{"formula": "ScZr4Ni5Sn5", "sg": "R3m", "case": "neutral Zr-on-Sn antisite (site 3 of 5), 45-atom cell, from the pure elements", "xc": "GGA-PBEsol", "formation enthalpy [eV]": 3.0}
{"formula": "KBC4N4", "sg": "I4_1/a, #88", "case": "neutral missing potassium atom, relative to the pure elements, supercell of 40 atoms", "xc": "LDA", "remark": "doubtful: it includes the strain energy of another functional's geometry", "formation enthalpy [eV]": 7.2}
{"formula": "SnMo3Nb3Ge", "sg": "R3, #146", "case": "neutral nitrogen interstitial, relative to the pure elements, supercell of 32 atoms", "xc": "r²SCAN", "formation enthalpy [eV]": 0.7}
{"formula": "ZrTaIr6", "sg": "P4/mmm", "case": "neutral Ir vacancy (site 1 of 2), 32-atom cell, from the pure elements", "xc": "vdW-DF-C09", "remark": "doubtful: it includes the strain energy of another functional's geometry", "formation enthalpy [eV]": 3.7}
{"formula": "ZrTi3CrC5", "sg": "R3m", "case": "neutral C vacancy (site 5 of 5), 40-atom cell, from the pure elements", "xc": "SevenNet-l3i5 (machine-learned potential)", "formation enthalpy [eV]": -0.2}
{"formula": "Co2PdNi6", "sg": "C2/m", "case": "neutral Pd-on-Ni antisite (next to 3 Co and 9 Ni), 36-atom cell, from the pure elements", "xc": "r²SCAN", "formation enthalpy [eV]": 0.2}
{"formula": "In5PtBa", "sg": "P4/mmm, #123", "case": "neutral missing platinum atom, relative to the pure elements, supercell of 28 atoms", "xc": "r2SCAN+SOC", "formation enthalpy [eV]": 2.5}
{"formula": "NbCrCN", "sg": "P4/mmm, #123", "case": "neutral missing carbon atom, relative to the pure elements, supercell of 32 atoms", "xc": "GGA-PBEsol", "formation enthalpy [eV]": 0.4}
{"formula": "NaHgSe", "sg": "C2/m", "case": "neutral Hg vacancy, 24-atom cell, from the pure elements", "xc": "HSE", "remark": "doubtful: the cell, or its vacuum, may be too small for this result", "formation enthalpy [eV]": 1.1}
{"formula": "Al7As6Sb", "sg": "R3m, #160", "case": "neutral hydrogen interstitial, relative to the pure elements, supercell of 42 atoms", "xc": "r2SCAN+D3(BJ)", "remark": "doubtful: it includes the strain energy of another functional's geometry", "formation enthalpy [eV]": 1.6}
{"formula": "V2AgNaO4F4", "sg": "P2/c, #13", "case": "neutral copper interstitial, relative to the pure elements, supercell of 48 atoms", "xc": "N12", "remark": "doubtful: it includes the strain energy of another functional's geometry", "formation enthalpy [eV]": 1.4}
{"formula": "Al2Ga2In3As7", "sg": "P1, #1", "case": "neutral arsenic-on-gallium antisite defect (site 2 of 2), relative to the pure elements, supercell of 28 atoms", "xc": "r2SCAN+D4", "formation enthalpy [eV]": 2.3}
{"formula": "NbLaBa2O6", "sg": "P2_1/c, #14", "case": "neutral niobium-on-lanthanum antisite defect, relative to the pure elements, supercell of 40 atoms", "xc": "SevenNet-l3i5 (machine-learned potential)", "remark": "doubtful", "formation enthalpy [eV]": 2.6}
{"formula": "SnAlTi4C2", "sg": "P-6m2, #187", "case": "neutral titanium-on-tin antisite defect, relative to the pure elements, supercell of 32 atoms", "xc": "MS2", "remark": "doubtful: it includes the strain energy of another functional's geometry", "formation enthalpy [eV]": 1.3}
{"formula": "InRu3Zr2", "sg": "P4/mmm, #123", "case": "neutral indium-on-ruthenium antisite defect (next to 4 In, 6 Ru and 4 Zr), relative to the pure elements, supercell of 24 atoms", "xc": "r2SCAN+D3(BJ)-ATM", "remark": "doubtful", "formation enthalpy [eV]": 1.4}
{"formula": "TaW6Al", "sg": "P4/mmm", "case": "neutral W vacancy (site 1 of 3), 32-atom cell, from the pure elements", "xc": "r2SCAN+rVV10", "formation enthalpy [eV]": 2.7}
{"formula": "ZrHfCS", "sg": "P-3m1, #164", "case": "neutral missing carbon atom (next to 6 Hf), relative to the pure elements, supercell of 32 atoms", "xc": "r²SCAN", "formation enthalpy [eV]": 3.7}
{"formula": "PtFr2H4", "sg": "I4/mmm, #139", "case": "neutral missing francium atom, relative to the pure elements, supercell of 28 atoms", "xc": "GGA-PBEsol", "formation enthalpy [eV]": 3.6}
{"formula": "VNb2Hf2C5", "sg": "R-3m, #166", "case": "neutral missing carbon atom (next to 6 Hf), relative to the pure elements, supercell of 40 atoms", "xc": "GGA-PBEsol", "formation enthalpy [eV]": 1.7}
{"formula": "PdMnP", "sg": "P31m, #157", "case": "neutral phosphorus-on-manganese antisite defect, relative to the pure elements, supercell of 27 atoms", "xc": "BLYP", "remark": "doubtful: it includes the strain energy of another functional's geometry", "formation enthalpy [eV]": 2.9}
{"formula": "ordered Zr0.75Ti0.25As", "sg": "P3m1, #156", "case": "neutral missing zirconium atom (site 2 of 3), relative to the pure elements, supercell of 32 atoms", "xc": "r2SCAN+D3(BJ)", "remark": "doubtful", "formation enthalpy [eV]": 3.2}
{"formula": "Ga5InSr5", "sg": "P-6m2, #187", "case": "neutral missing gallium atom (4-fold site), relative to the pure elements, supercell of 33 atoms", "xc": "GGA-PBEsol", "formation enthalpy [eV]": 1.5}
{"formula": "Ca4AuZn", "sg": "P4/mmm", "case": "neutral Ar interstitial, 24-atom cell, from the pure elements", "xc": "r2SCAN+D3(BJ)", "formation enthalpy [eV]": 2.6}
{"formula": "Zn3Se2Te", "sg": "P3m1, #156", "case": "neutral hydrogen interstitial, relative to the pure elements, supercell of 48 atoms", "xc": "HSE", "remark": "doubtful: it includes the strain energy of another functional's geometry", "formation enthalpy [eV]": 2.5}